First-principles data

B3LYP-D4/C-PCM with 12 explicit outer waters run on [Zn(OH)4]²⁻ dissolved in water, singlet, tetrahedral structure finished: ⟨r(Zn–OOH)⟩ = 1.990 Å, average hydrogen-bond number ⟨NHB⟩ (donor: solute, acceptor: outer waters) = 3, avg. no. of H-bonds accepted from outer H₂O = 8